Calculated properties

As3 Ga2 In2 Sb1 (Pmm2), neutral antisite antimony on the gallium sublattice (next to 2 As and 2 Sb), 32-atom supercell, elemental reference states | AM05 (remark: doubtful: it includes the strain energy of another functional's geometry) | formation energy: 1.68 eV